Simulation summary

When the reaction O-H* + Hf(MeCp)2Me(OMe) → O-Hf(MeCp)2Me* + MeOH (Hf(MeCp)2Me(OMe) = methoxo(methyl)bis(methylcyclopentadienyl)hafnium) on methylated amorphous SiO2 (a model of SiOCH), with 2.8 Si-CH3 and 1.4 OH per nm² (1.45 nm² cell, gas at 10 Pa) is calculated with transition-state theory on ωB97M-V//r2SCAN+rVV10 (remark: r2SCAN+rVV10 missed its lab check on sticking probabilities; one patch of a glass that a learned potential made; the slab may have a lower form), the log10 of the net rate per site in s⁻¹, ignoring competing reactions (150 °C) is 2.5, the log10 of the net rate per site in s⁻¹, ignoring competing reactions (250 °C) is 1.2, the log10 of the net rate per site in s⁻¹, ignoring competing reactions (350 °C) is 0.3 and the log10 of the net rate per site in s⁻¹, ignoring competing reactions (450 °C) is -0.4.

We ran HSE on a cobalt-for-gallium substitution (Co<sub>Ga</sub>) in monoclinic IGZO (P2/m) (Ga and Zn ordered in rows, charge 0, spin 2, about Cs symmetry, nucleus: Ga with 5 O at 1.88 to 2.10 Å, 3.08 Å from the atom with the most spin) and found that its quadrupole coupling eQVzz/h of ⁶⁹Ga is 6.12 MHz, its field-gradient asymmetry η is 0.57, its net spin on the atom (in its Voronoi cell) is -0.002 electrons, its net s spin on the atom (in its PAW sphere) is -0.002 electrons and its net p spin on the atom (in its PAW sphere) is -0.001 electrons.